{"compound": "niobium molybdenum silicide (NbMoSi)", "space_group": "Pnma", "method": "PET-OMat-S (machine-learned potential)", "min. optical phonon freq. at Γ (imag. as negative) [1/cm]": 116.9}
{"compound": "MgCdCu3Al", "space_group": "P63mc", "method": "PET-OMAD-S (machine-learned potential)", "min. optical phonon freq. at Γ (imag. as negative) [1/cm]": 83.16}
{"compound": "Na₂LiWO₃Br₃", "space_group": "R3", "method": "PET-OMAD-S (machine-learned potential)", "min. optical phonon freq. at Γ (imag. as negative) [1/cm]": 17.87}
{"compound": "Ti₆CoAg intermetallic", "space_group": "I4/mmm", "method": "DFT-PBEsol", "min. optical phonon freq. at Γ (imag. as negative) [1/cm]": 109.5}
{"compound": "magnesium beryllium zinc selenide (MgBeZn₂Se₄)", "space_group": "I4̄2m", "method": "DFT-PBEsol", "min. optical phonon freq. at Γ (imag. as negative) [1/cm]": 76.92}
{"compound": "calcium cerium selenide (CaCe₃Se₄)", "space_group": "Cmmm", "method": "SevenNet-0 (machine-learned potential)", "min. optical phonon freq. at Γ (imag. as negative) [1/cm]": 53.08}
{"compound": "Hf2AlC MAX phase", "space_group": "P63/mmc", "method": "PET-MAD-S 1.6 (machine-learned potential)", "min. optical phonon freq. at Γ (imag. as negative) [1/cm]": 55.04}
{"compound": "PbAgTeF", "space_group": "P4/nmm", "method": "DFT-PBEsol", "min. optical phonon freq. at Γ (imag. as negative) [1/cm]": 38.67, "ε∞ (isotropic average)": 12.83, "long-wavelength refractive index n∞ averaged over polarisation directions": 3.582}
{"compound": "MnAgTl2Te4", "space_group": "I-42m", "method": "PET-OMat-S (machine-learned potential)", "min. optical phonon freq. at Γ (imag. as negative) [1/cm]": 26.04}
{"compound": "BeCdHgSe3", "space_group": "Cm", "method": "PET-MAD-S 1.6 (machine-learned potential)", "min. optical phonon freq. at Γ (imag. as negative) [1/cm]": 32.82}
{"compound": "lithium scandium ruthenium oxide (Li₂ScRuO₆)", "space_group": "Fm3̄m", "method": "MACE-MPA-0 (machine-learned potential)", "min. optical phonon freq. at Γ (imag. as negative) [1/cm]": -246.2}
{"compound": "Cu₄AgAl intermetallic", "space_group": "C2/m", "method": "DFT-PBEsol", "min. optical phonon freq. at Γ (imag. as negative) [1/cm]": 109.4}
{"compound": "molybdenum tungsten iridium germanide (MoWIr₆Ge₈)", "space_group": "R3", "method": "MACE-MPA-0 (machine-learned potential)", "min. optical phonon freq. at Γ (imag. as negative) [1/cm]": 32.78}
{"compound": "Mg2FeH6", "space_group": "Fm-3m", "method": "BLYP", "min. optical phonon freq. at Γ (imag. as negative) [1/cm]": -189.6}
{"compound": "α-ThSi2-type lanthanum disilicide", "method": "DFT-PBEsol", "min. optical phonon freq. at Γ (imag. as negative) [1/cm]": 112.8}
{"compound": "Pb5S2SeTe2", "space_group": "I4mm", "method": "MACE-MPA-0 (machine-learned potential)", "min. optical phonon freq. at Γ (imag. as negative) [1/cm]": -81.02}
{"compound": "Ti₃Ni₂Al intermetallic", "space_group": "P4/mmm", "method": "DFT-HSE06", "min. optical phonon freq. at Γ (imag. as negative) [1/cm]": 82.98}
{"compound": "Cd₂Zn₄SeTe₅", "space_group": "P3m1", "method": "PET-OMat-S (machine-learned potential)", "min. optical phonon freq. at Γ (imag. as negative) [1/cm]": 21.80}
{"compound": "Sr2CdZnO2Se2", "space_group": "P3m1", "method": "DFT-PBEsol", "min. optical phonon freq. at Γ (imag. as negative) [1/cm]": 48.98, "ε∞ (isotropic average)": 5.512, "long-wavelength refractive index n∞ averaged over polarisation directions": 2.348}
{"compound": "GaAl₄N₂P₃", "space_group": "I4̄m2", "method": "PET-OMAD-S (machine-learned potential)", "min. optical phonon freq. at Γ (imag. as negative) [1/cm]": 86.06}
{"compound": "LaPdAl intermetallic", "space_group": "Pnma", "method": "DFT-PBEsol", "min. optical phonon freq. at Γ (imag. as negative) [1/cm]": 51.10}
{"compound": "LiNaSO₄", "space_group": "I4̄", "method": "MACE-MPA-0 (machine-learned potential)", "min. optical phonon freq. at Γ (imag. as negative) [1/cm]": 106.7}
{"compound": "Fe₃Co₃Cu₄ intermetallic", "space_group": "P3m1", "method": "MACE-MPA-0 (machine-learned potential)", "min. optical phonon freq. at Γ (imag. as negative) [1/cm]": 29.78}
{"compound": "C₆H₆N₂OS₂", "space_group": "P2₁", "system": "2 GPa", "method": "SevenNet-0+D3(BJ) (machine-learned potential)", "remark": "doubtful: it relaxed to a cell whose proportions differ from the given one's by over 8%", "min. optical phonon freq. at Γ (imag. as negative) [1/cm]": 62.06}